First-principles data

In3MgSc4 (Pmma, No. 51) was studied in MS1, where its density of states within about 0.4 eV of the Fermi level equals 0.751 states/eV per atom.